Computed values

Crystal; Case; Method; Remark; Result
Cu at the Σ7 (0001) twist grain boundary in hcp Ru; 0.75 solute atoms per nm²; DFT (r2SCAN); this method missed its lab check; E_seg at the most stable site (reference: most stable site in bulk Ru, negative = bound) -0.58 eV
zinc-blende SiGe; O–O complex (O_i–O_i), an ordered alloy, charge 0, atom: O with 1 Si at 1.62 Å and 1 Ge at 1.84 Å, part of the defect; r2SCAN ΔSCF; "such values missed their lab check; one k-point can split like atoms by about 0.3 eV"; "O 1s BE shift referenced to the O_i defect with charge 0 -0.05 eV; initial-state contribution to the O 1s core-level shift relative to interstitial O in charge state 0 -0.03 eV; final-state contribution to the O 1s core-level shift relative to interstitial O in charge state 0 -0.02 eV"
CH3CCC(CH3)O adsorbed on Al/Rh-terminated RhAl(110); -; rev-vdW-DF2; -; "shortest adsorbate-to-substrate C–Rh bond distance 2.08 Å; shortest adsorbate-to-substrate C–Al bond distance 2.15 Å; shortest adsorbate-to-substrate O–Al bond distance 1.88 Å; r_max(C–C), adsorbate-internal bonds 1.51 Å; intra-adsorbate C–O bond length 1.30 Å"
α-AlF3(01-12) at its fivefold site; reaction Al(C2H5)2* + F* → Al vacancy + AlF(C2H5)2(g) at a top Al atom (originally bonded to 5 F), 1.92 nm² cell; HSE06-D3(BJ)//r2SCAN+rVV10; not checked against measurements; desorption energy of the volatile etch product 2.63 eV
gaseous Ru(CO)3(N2); name: tricarbonyl(dinitrogen)ruthenium; r2SCAN-D4//ωB97X-D3(BJ); not checked against measurements; "VIE 8.25 eV; IP_ad 7.62 eV; vertical electron affinity (VEA) 1.36 eV; adiabatic electron affinity (AEA) 1.86 eV; vertical electron detachment energy of the anion 2.24 eV"
amorphous Ta2O5 between TiN(001) electrodes with 5.2 more O per nm²; "N atom (bonded to 6 Ti at 2.07 to 2.36 Å; 2.2 Å into the electrode from the electrode's outer plane) in a stack"; r2SCAN ΔSCF; "atoms' shifts narrowly missed their lab check; one small model of the interface"; "N 1s core-electron binding energy (CEBE) from the Fermi level, with one-line calibration to experiment 396.94 eV; N 1s BE shift vs. the electrode-interior average -0.32 eV"
pristine m-HfO2(-111) after substitution of S for 1.5 O/nm²; 1.31 nm² supercell; r2SCAN+rVV10; -; N_broken (back bonds, per cell) 0.0
a-InGaZnO (In:Ga:Zn = 3:1:1); "O atom (bonded to 2 In, 1 Ga and 1 Zn; 3.16 Å from the defect) at interstitial H (charge -1; as a hydroxyl; nearest metals Zn at 2.5 Å, Ga at 2.5 Å, Zn at 2.5 Å, In at 2.6 Å and In at 2.8 Å)"; LAK on r2SCAN geometries; "such values missed their lab check; a learned potential made the glass; it may ionize in a larger cell; metals trap two of the electrons, and in HSE06 such forms are almost never as stable as charge +1; includes a lasting rearrangement of the glass"; ¹⁷O quadrupole coupling C_Q (eQV_zz/h) 1.46 MHz
gaseous MoSF4⁻; doublet, anion of: tetrafluorosulfidomolybdenum; ωB97X-D3(BJ); -; "Hirshfeld charge q(Mo) 0.70 e; Hirshfeld charge q(S) -0.36 e; Hirshfeld charge on each F atom -0.34 e; Hirshfeld atomic spin population of molybdenum 0.88; Hirshfeld atomic spin population of sulfur -0.07; Hirshfeld spin population on each F atom 0.05"
a-InGaZnO (In:Ga:Zn = 5:1:3); "O atom (bonded to 1 In, 1 Ga and 2 Zn; 3.95 Å from the defect) at an O vacancy holding two H (charge +2; as one H on metal and a hydroxyl; the missing O was bonded to 2 In and 1 Zn; nearest metals In at 2.0 Å, In at 2.1 Å, Zn at 2.3 Å, In at 3.2 Å and Zn at 3.3 Å)"; DFT (r2SCAN); "not checked against measurements; a learned potential made the glass; without the cell's charged background, about 0.2 eV higher per unit of positive charge; with the core hole its sign may differ"; "O 1s binding energy shift in the initial-state approximation, relative to the O mean in the pristine film -0.16 eV; initial-state ΔBE(O 1s) vs. the same atom without the defect 0.06 eV"
atomic fluorine occupying a subsurface interstice of nickel/silicon-terminated NiSi(111); axes b < a < c, the most weakly bound atom of an adsorbed layer of 5.2 F atoms/nm² (4 per cell), with the others left on the surface, most stable site up to 2.15 Å deep; BEEF-vdW on rescaled rev-vdW-DF2 geometries; "the same calculation in rev-vdW-DF2 missed its lab check on pure metals; metastable, as a structure with another adatom moved lies lower"; ΔE relative to on-surface F 3.95 eV
Si(100)-(2×1), with one OH and one H on each dimer, and every OH on the same side of the row; "C atom (bonded to H, 2 C and Mg; one of 10 alike) of intact adsorbed MgCp2, coverage 0.85 per nm²"; HSE06 ΔSCF on r2SCAN+rVV10 geometries; not checked against measurements; C 1s binding energy minus that of C bonded to H, 2 C and Mg in gaseous MgCp2 -1.75 eV